First-principles data

formula, system, functional, remark, adsorption energy E_ads (negative = exothermic) [eV]
Ga2Cl6 adsorbed on α-cristobalite SiO2(101) with 4.9 single silanols per nm², "coverage 0.61 per nm², intact", rev-vdW-DF2//r²SCAN+rVV10, "the same calculation in r2SCAN+rVV10 missed its lab check; partly dissociated, with a bond stretched by over 18%", -0.94
EtOH adsorbed on bare α-Al2O3(0001), "coverage 0.73 per nm², intact", RPBE-D3//r²SCAN+rVV10, -, -1.53
"CF4 adsorbed on Si(100)-(2×1), with one Cl on each dimer atom", "coverage 0.85 per nm², intact", r²SCAN+rVV10, not checked against measurements, -0.16